{"formula": "rhombohedral ZnInGaO4", "sg": "R3m, no. 160", "case": "rhenium-on-gallium substitution (Re_Ga)", "xc": "r2SCAN", "shortest Re–O bond length, q = +4 [angstrom]": 1.79, "Re displacement from the ideal lattice site, charge state +4 [angstrom]": 0.00, "shortest Re–O bond length, q = +3 [angstrom]": 1.78, "Re displacement from the ideal lattice site, charge state +3 [angstrom]": 0.07, "shortest Re–O bond length, q = +2 [angstrom]": 1.87, "Re displacement from the ideal lattice site, charge state +2 [angstrom]": 0.01}
{"formula": "the reaction MoH2Cp2(g) + 4 CH3CH2OH(g) → Mo(s) + 4 CH3CHO(g) + 5 C2H4(g)", "xc": "CCSD(T) with measured sublimation enthalpies", "ΔH_rxn(298 K) [eV]": 2.76}